Calculated properties

According to DFT (LDA), the point defect Al_Si (site 1 of 2) in MgSiO3 in No. 44 (with 16.7% aluminum) (remark: doubtful) has a total spin magnetic moment of the cell of 0.000 Bohr magnetons and a largest local magnetic moment (spin contribution) of 0.000 Bohr magnetons.
According to DFT-PBE, the point defect Sb_S in CsLaS2 in No. 166 (1/14 substitution) has a total spin magnetic moment of the cell of 0.998 Bohr magnetons and a largest local magnetic moment (spin contribution) of 0.264 Bohr magnetons.
At the PBEsol+D3 level, the point defect N_O in Li2O in No. 166 (biaxial ε∥ = +2% on (111), 25% N) shows a total spin magnetic moment of the cell of 1 Bohr magnetons and a largest local magnetic moment (spin contribution) of 0.266 Bohr magnetons.
According to DFT (LDA), the point defect Pt_Ni in Ni2Cu3 in No. 166 (with 7.14% platinum) (remark: doubtful) has a total spin magnetic moment of the cell of 0.006 Bohr magnetons and a largest local magnetic moment (spin contribution) of 0.001 Bohr magnetons.
At the DFT-PBEsol level, the point defect N_O (next to 1 Ge and 2 Si) in GeSiO4 in No. 65 (25% N doping, +1% biaxial strain in the (001) plane ({001} in the parent tetragonal cell)) shows a total spin magnetic moment of the cell of 1 Bohr magnetons.
According to DFT-PBE, C substituting for N (site 1 of 2) in beta-Si3N4 in P63/m (1 in 24) has a total spin magnetic moment of the cell of 0.999 Bohr magnetons and a largest local magnetic moment (spin contribution) of 0.356 Bohr magnetons.
According to DFT-PBEsol, the point defect N_O in a sheet of Tl2O (with 11.1% nitrogen) has a total spin magnetic moment of the cell of 1 Bohr magnetons and a largest local magnetic moment (spin contribution) of 0.526 Bohr magnetons.
According to DFT (r2SCAN), the point defect v_Cd^× in CdZnSeTe in No. 160 (supercell of 28 atoms) (remark: doubtful: the moment doesn't fit the electron count, so bands are partly filled on this k-mesh) has a total spin magnetic moment of the cell of 0.593 Bohr magnetons and a largest local magnetic moment (spin contribution) of 0.103 Bohr magnetons.